First-principles data

With r2SCAN on r2SCAN+rVV10 geometries, we obtain for a surface Ru atom (bonded to 6 Al and 4 Ru, and to P of the adsorbate; 0.1 Å above the adsorbate-free surface's top heavy atom) beside intact adsorbed PCl3 on clean (110) surface of RuAl (surface coverage 1.00 nm⁻²) (remark: at best metastable, as a reacted form is lower) a Bader charge of Ru (ground state) of -1.74 e and a Bader charge of Ru (with the core hole, counting its charge) of -1.65 e.

With r2SCAN on r2SCAN+rVV10 geometries, we obtain for a surface Ru atom (bonded to H and 9 Ru; level with the adsorbate-free surface's top heavy atom; one of 2 alike) beside reacted SiH2(NEt2)2 (split into C8H20N2Si (on Ru) and 2 × H (on Ru)) on bare Ru(0001) (coverage 0.63 per nm²) (remark: other products may be lower) a Bader charge of Ru (ground state) of 0.02 e and a Bader charge of Ru (with the core hole, counting its charge) of -0.26 e.